Calculated properties

ZnLi4As2 (R3m, no. 160); an optimally tuned hybrid with spin-orbit coupling; calculated band gap Eg: 1.47 eV
ReZr2Y (Fm-3m, no. 225); r²SCAN; calculated band gap Eg: 0.00 eV